| formula | symmetry | system | functional | remark | result |
|---|---|---|---|---|---|
| initially bare (10-10) surface of AlN after replacing 2.2 N per nm² with 3 Cl each | - | reaction N(surface) + 3/2 Cl2(g) → 3 Cl(surface) + 1/2 N2(g), 0.93 nm² surface cell | rev-vdW-DF2//r2SCAN+rVV10 | not checked against measurements | mean reaction energy (from zero up to this coverage) -6.45 eV |
| atomic F on Si-precovered Mo(321) (16.2 Si/nm²) | - | surface cell area 1.11 nm² | rev-vdW-DF2 | the surface itself rearranges | shortest bond from adsorbate F to surface Si 1.62 Å |
| Si-H scission by F⁻(aq) (SiGe model cluster: Si(GeH3)3-H) | - | 3 extra explicit H2O, [etchant] = 1 M, associative pathway | B3LYP-D4/C-PCM | this method missed its lab check | Gibbs energy rise at 25 °C (between the two points that set ωB97M-V's barrier) 134.5 kJ/mol |
| first transition state in the aqueous cleavage of the Si-N bond of Si(NH2)3-NHSiH3 (a cluster model of silicon nitride) by two HF | - | 3 further explicit waters, etchant at 1 mol/L, its parts already together, associative path; at this point: Si-F forms | ωB97M-V/SMD//B3LYP-D4 | - | Si-N Wiberg bond order (bond to the leaving group) 0.81; intrinsic atomic orbital charge on the central Si 1.76 e; intrinsic atomic orbital charge on the leaving N -1.18 e; Si-F Wiberg bond order (forming bond) 0.12 |
| hexagonal gallium nitride | - | point defect Si(N), total spin moment of 2 μB in the +1 charge state and 1 μB in the 0 charge state | HISS | one charge is never the lowest (negative U); the same atoms are lower as another defect; such values missed their lab check | vertical emission energy if radiative (electron capture at charge +1) 1.91 eV; vertical photoionization energy (electron release from charge 0) 3.11 eV; vertical emission energy if radiative (hole capture at charge 0) 0.95 eV; vertical photoionization energy (hole release from charge +1) 2.15 eV |
| non-crystalline In–Ga–Zn oxide with [In]:[Ga]:[Zn] = 3:1:2 | - | O atom (bonded to 2 In and 1 Ga; to 1 In, 1 Ga and 1 Zn without the defect; 3.71 Å from the defect) at interstitial H (charge +1; as a hydroxyl; nearest metals Zn at 2.4 Å, In at 2.5 Å, Ga at 2.6 Å, Ga at 2.9 Å and In at 2.9 Å) | LAK on r2SCAN geometries | such values missed their lab check; a learned potential made the glass; includes a lasting rearrangement of the glass | quadrupole coupling C_Q of ¹⁷O 5.06 MHz |
| isolated system of one neutral neon atom and one neutral vanadium atom | - | most stable electronic state found, E = 0 for the dissociated atoms | scalar-relativistic PBE0 | not checked against measurements | interaction energy (0.125 Å apart) 11301.5 eV; interaction energy (0.15 Å apart) 8217.8 eV; interaction energy (0.2 Å apart) 4705.7 eV; interaction energy (0.25 Å apart) 2930.5 eV; interaction energy (0.3 Å apart) 1961.9 eV; interaction energy (0.35 Å apart) 1388.2 eV |
| elementary step Ti(NH3)I2* → Ti(NH3)I* + I* at the N/Ti-terminated (100) surface of TiN | - | - | harmonic transition-state theory on RPBE//rev-vdW-DF2 | - | log10 of the forward rate constant in s⁻¹ (200 °C) 5.6; log10 of the forward rate constant in s⁻¹ (300 °C) 7.0; log10 of the forward rate constant in s⁻¹ (400 °C) 8.0 |
| HfO2 (polar orthorhombic, Pca2_1) co-doped with Y on 3.12% and Gd on 3.12% of cation sites, with charge-compensating vacancies on 1.56% of the O sublattice | - | zero external stress, single Hf30YGdO63 SQS cell, concerted ferroelectric switching by O migration across the cation layers via Pbcm | LDA | the same calculation in r2SCAN+rVV10 missed its lab check; real films switch at far lower fields | intrinsic coercive field from the path's steepest slope (forward) 19.0 MV/cm; intrinsic coercive field from the path's steepest slope (backward) 18.8 MV/cm |
| gas-phase reaction Ni(thd)2 → Ni(thd) + thd | - | thd: 2,2,6,6-tetramethyl-3,5-heptanedionato | a collision-limit estimate on PBE0-D3(BJ) | not checked against measurements; a ground state's spin is unsure | log10 of an upper bound on the high-pressure rate constant in s⁻¹ (200 °C) -19.1; log10 of an upper bound on the high-pressure rate constant in s⁻¹ (300 °C) -11.8; log10 of an upper bound on the high-pressure rate constant in s⁻¹ (400 °C) -6.6 |
| hexagonal InTaS2 | #187 | crystal structure from r2SCAN | LAK | - | mean Fermi velocity 6.53 ×10⁵ m/s |
| H-doped Cu Σ5 (310)[001] symmetric tilt grain boundary (fcc) | - | one impurity atom per 0.81 nm² | PBEsol | the same calculation in r2SCAN missed its lab check | segregation energy from an interstitial site in bulk Cu (negative if bound) (most stable site) -0.21 eV |